Calculated properties

## TaIrGe in F-43m
PBE results
magnetic moment per atom: 0.00 μB per atom

## Ca2Lu2O5 in R-3m
r2SCAN results
magnetic moment per atom: 0.00 μB per atom

## niobium rhodium boride NbRh$_2$B$_2$ in Cc
r2SCAN results
magnetic moment per atom: 0.00 μB per atom

## thallium copper chromium bromide Tl$_2$CuCrBr$_6$ in Fm$\bar{3}$m
r2SCAN+U results
magnetic moment per atom: 0.00 μB per atom

## cesium copper antimonide CsCu$_4$Sb$_2$ in Cmmm
r2SCAN+rVV10 results
magnetic moment per atom: 0.00 μB per atom

## SBr2 in P21
rev-vdW-DF2 results
magnetic moment per atom: 0.00 μB per atom

## Sc-Ti-Al compound ScTi$_2$Al in I4/mmm
PBE results
magnetic moment per atom: 0.17 μB per atom

## yttrium manganese gallium silicide Y$_3$Mn$_3$Ga$_2$Si in P$\bar{6}$2m
r2SCAN results
magnetic moment per atom: 0.00 μB per atom